According to HSE06, a Si dangling bond (backed by three Si, a model of the Pb1 centre) near the interface of SiO2 on Si(001) under 1.5% biaxial compression (1.0 Å into the Si from interface 1, Fermi level at the VBM of Si, against H2 molecules) (remark: one site in one model; not checked against measurements) has a defect formation energy at charge +1, measured from the H-passivated configuration of the site of 0.97 eV, a defect formation energy at charge 0, measured from the H-passivated configuration of the site of 1.00 eV and a defect formation energy at charge -1, measured from the H-passivated configuration of the site of 1.95 eV.
At the r²SCAN level, a C dangling bond (backed by three Si, a C adatom over a second-layer C) near the interface of SiO2 on the polar faces of 4H-SiC (0.4 Å into the amorphous SiO2 from interface 1, the Si face, (0001), of 4H-SiC against SiO2, Fermi level at the VBM of 4H-SiC, against H2 molecules) (remark: one site in one model; not checked against measurements) shows a defect formation energy at charge +1, measured from the H-passivated configuration of the site of 0.24 eV, a defect formation energy at charge 0, measured from the H-passivated configuration of the site of 2.25 eV and a defect formation energy at charge -1, measured from the H-passivated configuration of the site of 5.09 eV.
At the HSE06 level, a silicon dangling bond with one germanium and two silicon neighbors close to the interface of nitrided SiO2 on Si0.75Ge0.25(110) coherently strained to silicon (1.0 Å into the Si0.75Ge0.25 from interface 2, Fermi level at the VBM of Si0.75Ge0.25, against H2 molecules) (remark: one site in one model; not checked against measurements) shows a defect formation energy at charge +1, measured from the H-passivated configuration of the site of 1.29 eV, a defect formation energy at charge 0, measured from the H-passivated configuration of the site of 1.16 eV and a defect formation energy at charge -1, measured from the H-passivated configuration of the site of 1.81 eV.
According to HISS, a Si dangling bond (backed by three Si) near the interface of HfO2/SiO2 on Si(001) (model 2) (0.6 Å into the Si from interface 4, the lower (001) face of Si against SiO2, Fermi level at the VBM of Si, against H2 molecules) (remark: one site in one model; not checked against measurements) has a defect formation energy at charge +1, measured from the H-passivated configuration of the site of 1.24 eV, a defect formation energy at charge 0, measured from the H-passivated configuration of the site of 1.22 eV and a defect formation energy at charge -1, measured from the H-passivated configuration of the site of 2.40 eV.